Simulation summary

Task: estimate the r²SCAN ΔSCF on HSE06 geometries result for an Al atom (bonded to 4 O at 1.76 to 1.82 Å; 2.7 Å from the defect's centre; 3.1 Å into the amorphous Al2O3 from the interface) at an O vacancy (charge +2; 4.2 Å into the amorphous Al2O3 from the interface) in a stack of a-ZrO2/a-Al2O3 stack (remark: atoms' shifts narrowly missed their lab check; one small model of the interface; includes a wider rearrangement of the stack; the frozen core made Al's shifts 12% off in test molecules).
Answer: Al 2p chemical shift relative to the same atom in the absence of the defect 0.56 eV